Calculated properties

Compound & System & Method & Remark & Enthalpy of bond dissociation at 298 K [kJ mol⁻¹] & ΔG (298 K, 1 bar) [kJ mol⁻¹] & ΔG (500 K, 1 bar) [kJ mol⁻¹] & ΔG (700 K, 1 bar) [kJ mol⁻¹] \\
\hline
the gas-phase reaction Ru(acac)2(CO)2 → Ru(acac)(CO)2 + acac & acac: acetylacetonato & ωB97M-V//PBE0-D3(BJ) & not checked against measurements & 309.4 & 241 & 193 & 145 \\